With r²SCAN, we obtain for tetragonal lanthanum tungsten nitride La2W2N5 (P4/mmm, #123) a states at the Fermi level of 0.22 per eV per atom.

With r2SCAN+rVV10, we obtain for BaAl2Sb2 (R-3m) a calculated band gap of 0.0 eV.

With r²SCAN, we obtain for monoclinic lithium copper iridium oxide Li2Cu2IrO6 (C2/m, #12) a hole mass (along b) of 1.5 m_e, a hole mass (at 10° from the normal to the ab plane) of 4.7 m_e and a hole mass (at 10° from a) of 5.9 m_e.

With r²SCAN, we obtain for monoclinic ZrTi2NiPd3As4 (Pm, #6) a formation energy of -0.8 eV per atom.

With r²SCAN, we obtain for Pt9In2Sb (P4/mmm) a states at Fermi level with spin-orbit coupling of 0.47 per eV per atom.

With r²SCAN, we obtain for tetragonal intermetallic Zr2Ni2Sn (P42/mnm, #136) a plasma frequency of 2.39 eV, a rms Fermi velocity of 2.66 ×10⁵ m/s, a resistivity times mean free path of 25.1 ×10⁻¹⁶ Ω m², a lowest plasma frequency of 2.17 eV, a highest plasma frequency of 2.78 eV and a resistivity times mean free path along best axis of 18.5 ×10⁻¹⁶ Ω m².

With r²SCAN, we obtain for monoclinic sodium plutonium molybdenum nitride Na4Pu3MoN8 (Cm, #8) a volume of 14 Å³ per atom.

Calculations on tetragonal intermetallic Sc3Co2Pt (P4/mmm, #123) with r2SCAN+SOC yield a magnetic anisotropy constant of -0.20 MJ/m³, a magnetic anisotropy energy of -0.060 meV per magnetic atom and a spin magnetisation of 0.10 T.

Calculations on TlCoHfS3 (P21/m) with r²SCAN yield a sizes of spin moments (with spin-orbit coupling, Co) of 1.72 μB.

With r²SCAN, we obtain for Ba3Si6O9N4 (P3) a bulk modulus of 93 GPa.

With r²SCAN, we obtain for monoclinic intermetallic CuGa5 (P21/m, #11) an interband ε2 (3 eV) of 17 and an interband ε2 (5 eV) of 4.4.

With r²SCAN, we obtain for monoclinic hafnium sulfide Hf4S (P2/c, #13) a states at Fermi level with spin-orbit coupling of 0.53 per eV per atom and a cohesive energy with spin-orbit coupling of 6.03 eV/atom.